Compound & Symmetry & Case & Method & Result \\
\hline
ScAgZnAl & F-43m & under biaxial strain of +1% in the (001) plane & HSE06 & volume 17 Å³ per atom \\
Al3NPSb & P3m1 & - & r2SCAN & computed band gap 0.0 eV \\
ScCu2GaO4 & P-3m1 & at 4 GPa & DD-RSH-CAM & computed band gap 3.3 eV \\
ZnIn2GeO6 & R3 & - & r2SCAN & lattice constant a 5.273 Å; lattice constant c 13.94 Å; density 6.882 g/cm³; mean distance to the nearest neighbour 1.964 Å \\